DFT results

ScMnGe2Si in Cmmm; PBE; ΔEf -0.27 eV per atom
Ge3As4 in P31c; MACE-MPA-0 (machine-learned potential); ΔEf 0.11 eV per atom